We ran BEEF-vdW on neutral Cu in an interstitial position in In6AlAs5Sb2 (P1) (pure-element reservoirs, 28-atom supercell) (remark: doubtful: it includes the strain energy of another functional's geometry) and found that its defect formation energy is 1.56 eV. When GdPdSb(10-10) (P63mc) (15.8 Å thin film) is calculated with DFT (r2SCAN), the density of states within about 0.2 eV of the Fermi energy is 0.197 states/eV per atom, the spin polarization around the Fermi energy is 70.22 % and the largest atomic spin magnetic moment is 7.109 Bohr magnetons.